formula  symmetry  functional  remark  result
Ba4Mn4Sn3Ge  I4mm  r²SCAN  not the ground state  elastic tensor component C13 22.10 GPa; elastic tensor component C33 45.04 GPa; elastic tensor component C44 18.69 GPa; maximum atom-resolved spin moment 4.449 μ_B; ν_VRH 0.230; polycrystalline longitudinal sound velocity 3.411 km/s
Ge3C  R3m  PBEsol  -  elastic tensor component C13 52.99 GPa; elastic tensor component C33 224.8 GPa; elastic tensor component C44 53.30 GPa; ν_VRH 0.268; Vickers hardness HV from an empirical formula 7.510 GPa; polycrystalline longitudinal sound velocity 5.300 km/s
Ba2LuAgO4  P4/mmm  PBEsol  -  elastic tensor component C13 32.04 GPa; elastic tensor component C33 215.0 GPa; elastic tensor component C44 2.86 GPa; ν_VRH 0.372
MgCd3HgTe5  R3m  PBEsol  -  elastic tensor component C13 27.32 GPa; elastic tensor component C33 64.80 GPa; elastic tensor component C44 11.69 GPa; ν_VRH 0.348; polycrystalline longitudinal sound velocity 3.160 km/s; polycrystalline shear wave velocity 1.524 km/s
CdMg3SeTe3  P3m1  PBEsol  -  elastic tensor component C13 28.21 GPa; elastic tensor component C33 59.55 GPa; elastic tensor component C44 10.88 GPa; ν_VRH 0.358; polycrystalline longitudinal sound velocity 3.620 km/s; polycrystalline shear wave velocity 1.702 km/s
W2RuNi  P4/mmm  PBEsol  -  elastic tensor component C13 223.7 GPa; elastic tensor component C33 469.1 GPa; elastic tensor component C44 182.8 GPa; ν_VRH 0.307
NbAgIn2  P4/mmm  PBEsol  -  elastic tensor component C13 97.05 GPa; elastic tensor component C33 172.2 GPa; elastic tensor component C44 65.62 GPa; direction-averaged ωp 4.163 eV; intraband plasma energy for polarisation parallel to the basal plane 4.090 eV; intraband plasma energy for polarisation parallel to the c axis 4.306 eV
Mg2Zn3STe4  R3m  PBEsol  -  elastic tensor component C13 28.79 GPa; elastic tensor component C33 83.93 GPa; elastic tensor component C44 16.68 GPa; ν_VRH 0.316; polycrystalline longitudinal sound velocity 3.970 km/s; polycrystalline shear wave velocity 2.058 km/s
Li2OsCl6  R-3  rVV10  -  elastic tensor component C13 9.48 GPa; elastic tensor component C33 30.44 GPa; elastic tensor component C44 6.76 GPa; maximum atom-resolved spin moment 1.270 μ_B; ν_VRH 0.274
LaTiAs2  R-3m  PBEsol  -  elastic tensor component C13 75.90 GPa; elastic tensor component C33 149.0 GPa; elastic tensor component C44 76.78 GPa; direction-averaged ωp 3.607 eV; intraband plasma energy for polarisation parallel to the basal plane 3.402 eV; intraband plasma energy for polarisation parallel to the c axis 3.986 eV
MgCd2Zn2S5  R3m  PBEsol  -  elastic tensor component C13 44.71 GPa; elastic tensor component C33 118.9 GPa; elastic tensor component C44 17.50 GPa; ν_VRH 0.350; polycrystalline longitudinal sound velocity 4.808 km/s; polycrystalline shear wave velocity 2.308 km/s
AuAlSe2  P42/m  LDA  -  elastic tensor component C13 9.93 GPa; elastic tensor component C33 63.25 GPa; elastic tensor component C44 4.54 GPa; ν_VRH 0.334; polycrystalline longitudinal sound velocity 2.251 km/s; polycrystalline shear wave velocity 1.123 km/s
In6AlP7  I-4m2  PBEsol  -  elastic tensor component C13 54.78 GPa; elastic tensor component C33 97.41 GPa; elastic tensor component C44 44.68 GPa; ν_VRH 0.291; Vickers hardness HV from an empirical formula 5.099 GPa; polycrystalline longitudinal sound velocity 5.047 km/s
MgNi2Ga  P4/mmm  PBEsol  -  elastic tensor component C13 111.1 GPa; elastic tensor component C33 128.4 GPa; elastic tensor component C44 92.98 GPa; direction-averaged ωp 6.428 eV; intraband plasma energy for polarisation parallel to the basal plane 6.571 eV; intraband plasma energy for polarisation parallel to the c axis 6.133 eV
AgAlSiSe4  I-4  PBEsol  -  elastic tensor component C13 32.53 GPa; elastic tensor component C33 56.06 GPa; elastic tensor component C44 29.64 GPa; ν_VRH 0.270; polycrystalline longitudinal sound velocity 3.715 km/s; polycrystalline shear wave velocity 2.085 km/s
RaAs2O6  P-31m  PBEsol  -  elastic tensor component C13 54.89 GPa; elastic tensor component C33 160.2 GPa; elastic tensor component C44 40.28 GPa; ν_VRH 0.292; polycrystalline longitudinal sound velocity 5.438 km/s; polycrystalline shear wave velocity 2.946 km/s
Ba3Se2Te  P-3m1  PBEsol  -  elastic tensor component C13 28.16 GPa; elastic tensor component C33 55.71 GPa; elastic tensor component C44 29.96 GPa; ν_VRH 0.264; polycrystalline longitudinal sound velocity 3.547 km/s; polycrystalline shear wave velocity 2.010 km/s
CsRbMg2Bi2  P4mm  PBEsol  -  elastic tensor component C13 10.55 GPa; elastic tensor component C33 23.29 GPa; elastic tensor component C44 7.26 GPa; ν_VRH 0.243; polycrystalline longitudinal sound velocity 2.508 km/s; polycrystalline shear wave velocity 1.460 km/s
LaPdCuZn  R3m  PBEsol  -  elastic tensor component C13 55.74 GPa; elastic tensor component C33 115.2 GPa; elastic tensor component C44 24.48 GPa; ν_VRH 0.334; polycrystalline longitudinal sound velocity 3.941 km/s; polycrystalline shear wave velocity 1.969 km/s
InGaAl2Sb4  P-42m  PBEsol  -  elastic tensor component C13 37.75 GPa; elastic tensor component C33 74.10 GPa; elastic tensor component C44 34.37 GPa; ν_VRH 0.273; Vickers hardness HV from an empirical formula 4.068 GPa; polycrystalline longitudinal sound velocity 4.165 km/s
YZrPSe  R3m  PBEsol  -  elastic tensor component C13 78.68 GPa; elastic tensor component C33 184.2 GPa; elastic tensor component C44 80.36 GPa; direction-averaged ωp 2.291 eV; intraband plasma energy for polarisation parallel to the basal plane 2.571 eV; intraband plasma energy for polarisation parallel to the c axis 1.591 eV
Zr2TiNi  P4/mmm  r²SCAN  -  elastic tensor component C13 103.2 GPa; elastic tensor component C33 135.9 GPa; elastic tensor component C44 56.05 GPa; ν_VRH 0.339; polycrystalline longitudinal sound velocity 5.179 km/s; polycrystalline shear wave velocity 2.555 km/s
RbNaO  R-3m  PBEsol  doubtful: it relaxed to a cell whose proportions differ from the given one's by over 8%  elastic tensor component C13 2.52 GPa; elastic tensor component C33 2.66 GPa; elastic tensor component C44 1.28 GPa
BaAuZn2  R-3m  PBEsol  -  elastic tensor component C13 23.60 GPa; elastic tensor component C33 66.67 GPa; elastic tensor component C44 9.44 GPa; direction-averaged ωp 5.027 eV; intraband plasma energy for polarisation parallel to the basal plane 5.714 eV; intraband plasma energy for polarisation parallel to the c axis 3.240 eV